Simulation summary

With HSE06, we obtain for SrIrSi (P4/nmm, #129) a C33 of 25.24 GPa, a C44 of 23.67 GPa, a Poisson's ratio (Voigt–Reuss–Hill average) of 0.164, a polycrystalline longitudinal sound velocity of 3.647 km/s, an isotropic aggregate VS of 2.312 km/s and a Debye temperature from elastic wave velocities of 260.9 K.
Calculations on Co2Al2Si (P-3m1, #164) with PBEsol yield a C33 of 311.6 GPa, a C44 of 113.9 GPa, a Poisson's ratio (Voigt–Reuss–Hill average) of 0.257, a polycrystalline longitudinal sound velocity of 7.636 km/s, an isotropic aggregate VS of 4.370 km/s and a Debye temperature from elastic wave velocities of 620.5 K.
With HISS, we obtain for Co2Al2Ge (P-3m1, #164) a C33 of 333.9 GPa, a C44 of 114.8 GPa, a Poisson's ratio (Voigt–Reuss–Hill average) of 0.250, a polycrystalline longitudinal sound velocity of 7.194 km/s, an isotropic aggregate VS of 4.152 km/s and a Debye temperature from elastic wave velocities of 586.9 K.
With HSE06, we obtain for ScIrRhSi2 (I-4m2, #119) a C33 of 339.5 GPa, a C44 of 83.85 GPa, a Poisson's ratio (Voigt–Reuss–Hill average) of 0.277, a polycrystalline longitudinal sound velocity of 6.194 km/s, an isotropic aggregate VS of 3.443 km/s and a Debye temperature from elastic wave velocities of 459.1 K.